DFT results

Compound & System & Theory & Remark & Result \\
\hline
wurtzite Ga0.75Sc0.25N with O on 12.5% of the anion sites and compensating vacancies on 4.17% of the cation sites & stress-free, one quasi-random Ga34Sc12N42O6 cell, uniform polarization reversal through the layered hexagonal structure & r2SCAN & not checked against measurements & transition-state energy for polarization switching, relative to the initial polar state 247.5 meV per formula unit; energy of the switched state relative to the initial state, with the dopant sites unchanged 7.2 meV per formula unit \\
amorphous InGaZnO_x (In/Ga/Zn molar ratio 4/1/1) & In atom (bonded to 6 O; 3.98 Å from the defect) at an O vacancy (charge +2; the missing O was bonded to 3 In and 1 Zn; nearest metals In at 2.3 Å, In at 2.4 Å, In at 2.4 Å, Zn at 2.7 Å and Ga at 3.6 Å) & HSE06 on r2SCAN geometries & such values missed their lab check, which had only other elements; a learned potential made the glass; includes a lasting rearrangement of the glass & indium-115 quadrupolar coupling C_Q -226 MHz \\